Calculated properties

BaSrCu4O4 (I-4m2) by HSE06 → calculated E_gap 2.94 eV
NiBi2 (C2/m), +1.6% uniaxial strain along [001] by r2SCAN → volume per atom 24.3 A^3/atom
TaNb2P5 (Cmc21) by PBEsol → heat of formation -0.41 eV/atom
MnAl2 (P4/mmm) by r2SCAN → volume per atom 16.3 A^3/atom
ringwoodite (Mg2SiO4), -3.6% biaxial strain in the (001) plane, other dimensions held by HSE06 → calculated E_gap 7.74 eV [expt.: unstrained Mg2SiO4 (forsterite, Pnma): band gap 7.8 eV]
Ru2PtAl3 (Cmmm) by SCAN → electronic density of states near the Fermi level (within about 0.2 eV) 0.244 states/eV per atom
VNb2 (I4/mmm) by HSE06 → calculated E_gap 0.00 eV
Mn2CoAl3 (P4/mmm) by WC → calculated E_gap 0.00 eV
Cu2ZnIn2Se5 (Cm) by HSE06 → calculated smallest direct gap 0.770 eV
BiSbAs2 (R3m), +1% uniaxial strain along [1-100], other dimensions held by r2SCAN+D3(BJ) → average nearest-neighbor distance ⟨d_NN⟩ 2.746 Å, shortest As–neighbor distance in the first coordination shell 2.716 Å, d_max from As to its first coordination shell 2.783 Å
YZrPt (P4/nmm) by HSE06 → calculated E_gap 0.00 eV
CuIn5S4Se4 (P-42m) by PET-OMat-S (machine-learned potential) → volume per atom 27.6 A^3/atom